IrRuNi (space group Imm2) | r2SCAN meta-GGA | DOS at the Fermi level 0.86 per eV per atom
Ag7Pd2Ba3 (space group R-3m) | r2SCAN meta-GGA | DOS at the Fermi level 0.52 per eV per atom
ordered SnAs0.5P0.5 (space group Amm2) | r2SCAN meta-GGA | DOS at the Fermi level 0.27 per eV per atom
Mg2CoIr5B2 (space group P4/mbm) | r2SCAN meta-GGA | DOS at the Fermi level 0.35 per eV per atom
BiBa (space group C2/m) | r2SCAN+rVV10 | DOS at the Fermi level 0.18 per eV per atom
Zn2RhBa (space group R3m) | r2SCAN meta-GGA | DOS at the Fermi level 0.46 per eV per atom
PtEu2BaO5 (space group P-4b2) | r2SCAN meta-GGA | DOS at the Fermi level 0.55 per eV per atom
Rh3CrAs4 (space group Pm) | r2SCAN meta-GGA | DOS at the Fermi level 0.40 per eV per atom
Ga2La2Ca (space group P4/mbm) | r2SCAN meta-GGA | DOS at the Fermi level 0.84 per eV per atom
Y5SbSe5 (space group C2/m) | r2SCAN+rVV10 | DOS at the Fermi level 0.30 per eV per atom
CoCaSi2 (space group P21/m) | r2SCAN meta-GGA | DOS at the Fermi level 0.31 per eV per atom
AlIn2Y (space group P4/mmm) | r2SCAN meta-GGA | DOS at the Fermi level 0.45 per eV per atom
RuSc2C2 (space group P4/mbm) | r2SCAN meta-GGA | DOS at the Fermi level 0.22 per eV per atom
Pd2Sc3Si4 (space group C2/m) | r2SCAN meta-GGA | DOS at the Fermi level 0.34 per eV per atom
In4CuLa (space group Cmcm) | r2SCAN meta-GGA | DOS at the Fermi level 0.32 per eV per atom
Co2MnV (space group P4/mmm) | r2SCAN meta-GGA | DOS at the Fermi level 0.51 per eV per atom
YbK3At6 (space group C2) | r2SCAN+rVV10 | DOS at the Fermi level 0.39 per eV per atom
Ag2RuLa6 (space group P21/c) | r2SCAN meta-GGA | DOS at the Fermi level 0.94 per eV per atom
V5Sb4 (space group I4/m) | r2SCAN meta-GGA | DOS at the Fermi level 0.31 per eV per atom
Ru6UP4 (space group P-6m2) | r2SCAN meta-GGA | DOS at the Fermi level 0.63 per eV per atom
PtIr (space group R-3m) | r2SCAN meta-GGA | DOS at the Fermi level 1.24 per eV per atom
CuRhTi2 (space group P4/mmm) | r2SCAN meta-GGA | DOS at the Fermi level 0.64 per eV per atom
Ga4Cu3NiY2 (space group P-4m2) | r2SCAN meta-GGA | DOS at the Fermi level 0.48 per eV per atom
PdY4Te2Se (space group P2/m) | r2SCAN+rVV10 | DOS at the Fermi level 0.54 per eV per atom
TiWCr4 (space group F-43m) | r2SCAN meta-GGA | DOS at the Fermi level 0.88 per eV per atom
Al2RuSc5 (space group Pbam) | r2SCAN meta-GGA | DOS at the Fermi level 0.66 per eV per atom
Mn2ScSiC (space group Cmcm) | r2SCAN meta-GGA | DOS at the Fermi level 0.41 per eV per atom
ZnPd2Ba (space group R-3m) | r2SCAN meta-GGA | DOS at the Fermi level 0.37 per eV per atom
AgNiCa2 (space group Amm2) | r2SCAN meta-GGA | DOS at the Fermi level 0.43 per eV per atom
MgScLaGe2 (space group I-4m2) | r2SCAN meta-GGA | DOS at the Fermi level 0.29 per eV per atom
Ir4Mg2Sc2B (space group I4/mmm) | r2SCAN meta-GGA | DOS at the Fermi level 0.24 per eV per atom
Zn2Pd6Si (space group P-62m) | r2SCAN meta-GGA | DOS at the Fermi level 0.36 per eV per atom